Calculated properties

ordinary-density a-SiO₂ constructed with a bond-switching algorithm, one H2O molecule, saddle-point configuration at one amorphous cell's Si8O8 ring bottleneck, nearest atom 1.98 Å from the center in the gas-free matrix, minimum penetrant–matrix distance H–O 1.60 Å / r2SCAN+rVV10 (remark: the glass is a bond-switching model) / net AIM charge on the molecule -0.03 e / longest molecular bond length 0.969 Å / maximum atomic displacement of the glass 0.57 Å / strain energy of the glass network 0.73 eV
Si₃₂C₁₆O₄₈H₃₂ supercell representing OSG (SiCOH) with one CH₂ bridge per three oxygen bridges, one CH4 molecule, most stable site in a single supercell, center 3.17 Å from the nearest unperturbed host atom, shortest guest–host distance d(H–H) = 2.69 Å, static / r2SCAN+rVV10 (remark: the glass is a bond-switching model) / net AIM charge on the molecule 0.00 e / longest molecular bond length 1.093 Å / maximum atomic displacement of the glass 0.05 Å / strain energy of the glass network 0.00 eV